Computed values

the AuIn3(100) surface [Pmmn] (slab thickness = 10.4 Å) was studied in PBEsol, where its specific surface energy equals 0.66 J/m².
Within PET-OMat-S (machine-learned potential), SrTaIr2Al [I-4m2] is found to have a mean atomic volume of 20.3 Å3/atom.
A neutral S-on-Se antisite (site 2 of 3) in TaPt2S3Se3 [P3m1] (36-atom cell, from the pure elements) was studied in rVV10, where its energy of formation equals -0.53 eV.
Within LDA, the (010) surface of Al2BAs3 [Imm2] (22.8 Å film) is found to have an ionisation energy of 4.79 eV.